According to LAK on r2SCAN geometries, SiGe (F-43m) with Mg replacing 3.12% of the Ge atoms (7.3×10²⁰ cm⁻³) (periodically doped ordered alloy, neutral impurities, r2SCAN cell parameters from before doping, excluding SOC) (remark: not checked against measurements; its carriers are neither clearly free nor bound; the valence band edge is ill-defined) has a calculated center of gravity of the minority-spin in-gap impurity band relative to the valence-band maximum of 0.17 eV, a calculated lower edge of the minority-spin impurity band in the gap relative to the VBM of 0.05 eV, a calculated in-gap impurity band (IB) upper edge for minority spin (VBM = 0) of 0.40 eV, an occupation of the minority-spin impurity band in the band gap of 14 %, a dopant (Mg) contribution to the spin-minority defect band in the gap of 5 % and a weight of the minority-spin in-gap impurity band on the neighbors of Mg of 31 %.

According to LAK on r2SCAN geometries, Mg-doped cubic BN (F-43m) with 3.12% of the B sites substituted (2.7×10²¹ cm⁻³) (periodic neutral impurities, r2SCAN lattice of the undoped host, spin-orbit coupling neglected) (remark: not checked against measurements; its carriers are neither clearly free nor bound; the valence band edge is ill-defined) has a calculated center of gravity of the minority-spin in-gap impurity band relative to the valence-band maximum of 0.17 eV, a calculated lower edge of the minority-spin impurity band in the gap relative to the VBM of 0.06 eV, a calculated in-gap impurity band (IB) upper edge for minority spin (VBM = 0) of 0.36 eV, an occupation of the minority-spin impurity band in the band gap of 53 %, a dopant (Mg) contribution to the spin-minority defect band in the gap of 5 % and a weight of the minority-spin in-gap impurity band on the neighbors of Mg of 41 %.

According to LAK on r2SCAN geometries, ZnSe (F-43m) with Sb on 3.12% of the Se sites (6.9×10²⁰ cm⁻³) (periodic array of neutral dopants, at the undoped r2SCAN lattice, site symmetry -43m, no spin-orbit coupling) (remark: not checked against measurements; another form is close in energy, and other methods may prefer it; its carriers are neither clearly free nor bound; the valence band edge is ill-defined) has a calculated center of gravity of the minority-spin in-gap impurity band relative to the valence-band maximum of 0.39 eV, a calculated lower edge of the minority-spin impurity band in the gap relative to the VBM of 0.21 eV, a calculated in-gap impurity band (IB) upper edge for minority spin (VBM = 0) of 0.54 eV, an occupation of the minority-spin impurity band in the band gap of 67 %, a dopant (Sb) contribution to the spin-minority defect band in the gap of 39 % and a weight of the minority-spin in-gap impurity band on the neighbors of Sb of 19 %.

At the LAK on r2SCAN+rVV10 geometries level, 2H-stacked WSe₂ (P63/mmc) in which tin substitutes for 4.17% of the tungsten atoms (impurity density 6.7×10²⁰ cm⁻³) (layered bulk, ordered neutral dopant array, undoped-host r2SCAN+rVV10 cell, -6m2 site, no SOC) (remark: not checked against measurements; another form is close in energy, and other methods may prefer it; the valence band edge is ill-defined) shows a calculated center of gravity of the minority-spin in-gap impurity band relative to the valence-band maximum of 0.37 eV, a calculated lower edge of the minority-spin impurity band in the gap relative to the VBM of 0.12 eV, a calculated in-gap impurity band (IB) upper edge for minority spin (VBM = 0) of 0.57 eV, an occupation of the minority-spin impurity band in the band gap of 33 %, a dopant (Sn) contribution to the spin-minority defect band in the gap of 3 % and a weight of the minority-spin in-gap impurity band on the neighbors of Sn of 8 %.